Calculated properties

Compound, Symmetry, Theory, Result
La4CuMn3O12, P-1, r2SCAN+U, elastic constant (C45) -0.3 GPa; elastic constant (C46) -2.3 GPa; elastic constant (C56) 0.7 GPa
ScNiIrSn, F-43m, r2SCAN, shear modulus 46.7 GPa; Young's modulus 128 GPa; Poisson ratio 0.37; density 10.7 g/cm³; hydrostatic bulk modulus 166 GPa; universal anisotropy index 3.9
TiNi2Si2, I4/mmm, r2SCAN, bulk modulus 178 GPa
C10H12Cl2CuO6, C2/c, r2SCAN+rVV10 shifted to the HSE06 gap, refractive index at long wavelengths 1.83; electronic permittivity 3.35; refractive index at 589 nm 1.98; birefringence at long wavelengths 0.566; birefringence at 589 nm 0.739; onset of direct absorption at 1 per μm 2.19 eV